Calculated properties

Calculations on substitutional I on the S site (I_S) (site 3 of 7) in TaW₃S₇Te (P1) (1 out of 14) with HSE06+D3(BJ) yield a substitution energy of 0.7 eV.
With AM05, we obtain for a Sc₄CoPd₂Zn(101̄0) slab (R3̄m) (thickness t = 4.0 Å) a work function of 2.5 eV.
With DFT (r2SCAN), we obtain for In₃PAsSb (Pm) a lattice parameter along the a axis of 7.590 angstrom, a cell parameter along the b axis of 4.375 angstrom and a lattice parameter c of 10.71 angstrom.
Calculations on a neutral In-on-As antisite (site 2 of 2) in InGaAs2 (C222) (24-atom cell) with DFT (r2SCAN) (remark: doubtful: the moment doesn't fit the electron count, so bands are partly filled on this k-mesh) yield a total spin moment per cell of 0.589 μ_B and a largest local magnetic moment (spin contribution) of 0.071 μ_B.
With hybrid DFT (HSE06), we obtain for LuSc₃Nb₄Si₄ (I4mm) a DOS near EF (about ±0.4 eV) of 0.632 states/eV per atom.
With B3PW91, we obtain for HfZr₂PtSe₈ (P2/m) a theoretical maximum gap around the Fermi energy of 1.423 eV and a theoretical ε(lowest unoccupied) − ε(highest occupied) of 1.423 eV.
With hybrid DFT (HSE06), we obtain for CaPt₃Ga₂ (P6/mmm) an elastic modulus C44 of 64.64 GPa, a ν_VRH of 0.277, a polycrystalline longitudinal sound velocity of 4.577 km s⁻¹, a transverse sound velocity vt of the polycrystalline aggregate of 2.543 km s⁻¹ and a Debye temperature (elastic) of 322.6 K.
With DFT-LDA, we obtain for a Nb₂MoNi(110) slab (P4/mmm) (thickness t = 9.1 Å) (remark: doubtful: it includes the strain energy of another functional's geometry) an E_surf of 2.5 J/m².